Simulation summary

C at the Σ19 (331)[1-10] symmetric-tilt GB of fcc Cu, interstitial occupancy, solute areal density of 0.9×10¹⁴ cm⁻² | DFT-r2SCAN | shortest C-Cu distance: 2.04 Å | Bader charge of the C solute: -1.03 e | expansion normal to the boundary, relative to the clean one: 0.04 Å